According to r2SCAN+rVV10, the point defect Pt_Cu in tetragonal TiWNiCu [P4mm] (1 in 8) (remark: doubtful) has a total spin magnetic moment of the cell of 6.412 μB.